InSbSe4 (C2/m) by DFT-PBEsol (remark: without LO-TO splitting) → top zone-centre optical mode 210 1/cm